formula, symmetry, case, method, remark, result
D019 WCo3, P63/mmc, "Ga substituting for Co, 5.56% Ga", LDA, -, DOS within ~0.4 eV of EF 0.843 states/eV per atom; total spin moment ms of the cell 0.006 μB; maximum site-projected spin moment 0.001 μB
Rb2InBiI6, "R3, rhombohedral", -, MACE-MPA-0 (machine-learned potential), -, enthalpy of formation -1.06 eV/atom
Y2GaSi2, Immm, "(100) surface, 4.0 Å film", GGA-PBEsol, -, DOS within ~0.2 eV of EF 0.600 states/eV per atom
modified-fluorite ruthenium(IV) oxide, -, "substitutional Si on the Ru site, 1 in 8", r²SCAN+SOC, -, DOS within ~0.4 eV of EF 0.556 states/eV per atom
MgMn2Pd5, "I4/mmm, tetragonal", -, HSE, -, DOS within ~0.4 eV of EF 0.218 states/eV per atom; maximum site-projected spin moment 4.429 μB
ZrPdIn2, "P4/mmm, tetragonal", -, r²SCAN, -, cell volume per atom 19.7 Å3/atom
Zr2NbPd, "P4/mmm, tetragonal", -, GGA-PBEsol, -, lowest Γ-point phonon frequency excluding acoustic modes (imaginary reported as negative) 115.5 1/cm
Ti2TaNbC3, R3m, "(11-20) surface, 6.2 Å film", HSE, -, work function 3.46 eV
MoCu, "P4/mmm, tetragonal", -, r²SCAN+SOC, -, cell volume per atom 13.6 Å3/atom
YbRu2Ge2, "I4/mmm, tetragonal", "substitutional Ag on the Ru site, 1 in 10", GGA-PBEsol, -, cell length a 4.171 angstrom; c-axis lattice parameter 10.06 angstrom; mean dopant–neighbour distance over the 4 closest atoms 2.543 angstrom; relative variation of the volume per atom 0.746 %
InGa6N7, R3, "neutral Ga vacancy (site 2 of 2), 28-atom cell", r²SCAN, -, mean outward displacement of first-shell atoms from the defect site 0.210 angstrom; maximum host-atom displacement Δr_max 0.267 angstrom
ordered Ta0.1875Nb0.8125, "Amm2, orthorhombic", "neutral Nb-on-Ta antisite (next to 6 Nb and 2 Ta), 32-atom cell", r²SCAN, -, DOS within ~0.4 eV of EF 1.355 states/eV per atom
Ru3Ga2Al, "Cmmm, orthorhombic", -, r²SCAN+SOC, -, cell volume per atom 13.4 Å3/atom
CaPt2In(10-10) surface, "P6_3/mmc, hexagonal", 11.8 Å film, mBEEF, doubtful: it includes the strain energy of another functional's geometry, surface energy σ 1.22 J m-2
Hf2TaSe3Te3, "P3m1, trigonal", "neutral Ta-on-Hf antisite (next to 6 Te), 36-atom cell, from the pure elements", LDA, doubtful: it includes the strain energy of another functional's geometry, energy of formation 1.44 eV
thallium hexafluorogermanate, "P-3m1, trigonal", -, GGA-PBEsol, -, calculated E_gap 4.61 eV
Pd6Sb2P(10-10) surface, "P-62m, hexagonal", 18.0 Å film, HSE, -, work function 4.66 eV
Sr5Cu3, "Fmmm, orthorhombic", "neutral Cu vacancy (8-fold site), 32-atom cell, Cu-rich", GGA-PBEsol, doubtful: it relaxed to a cell whose proportions differ from the given one's by over 8%, energy of formation 0.22 eV
ZrTaCo4, "F-43m, cubic", -, GGA-PBEsol, -, DOS within ~0.4 eV of EF 1.327 states/eV per atom; spin polarization around the Fermi energy -14.73 %; maximum site-projected spin moment 0.414 μB
ScZr3Rh12, "P4/mmm, tetragonal", "substitutional W on the Zr site (site 2 of 2), 1 in 6", r²SCAN+SOC, -, DOS within ~0.4 eV of EF 0.809 states/eV per atom
CaVB4, "P6/mmm, hexagonal", -, BEEF-vdW, -, DOS within ~0.2 eV of EF 0.394 states/eV per atom
Mg2Zn3S2Te3, "Cm, monoclinic", "neutral Zn vacancy (site 2 of 3), 30-atom cell, from the pure elements", BEEF-vdW, doubtful: it includes the strain energy of another functional's geometry, energy of formation 2.42 eV
ScHfSb, "P4/nmm, tetragonal", "neutral Sc self-interstitial, 24-atom cell", GGA-PBEsol, -, DOS within ~0.4 eV of EF 0.829 states/eV per atom
Pt5AlSi, "P4/mmm, tetragonal", "substitutional Cd on the Al site, 1 in 4", SOGGA11, doubtful, energy of substitution 2.50 eV